First-principles data

LiO₂Ti (P4/mmm, No. 123) / AM05 (remark: doubtful: it includes the strain energy of another functional's geometry) / formation energy: -2.6 eV/atom
CoLaSi, thin (100)-oriented layer, ≈8-Å-thick layer with the outermost Si substituted by Pb, indices in the ordered crystal's lattice basis / LDA / work function: 3.4 eV
hafnium(IV) oxide (HfO₂), thin (100)-oriented layer, around 9 angstroms thick, outermost hafnium swapped out for zirconium / LDA / ionization energy: 5.5 eV
Al₄BGaN₈Sc₂ (I4̄m2, No. 119) / LDA (remark: doubtful) / hole mass (harmonic mean over directions): 2.473 m_e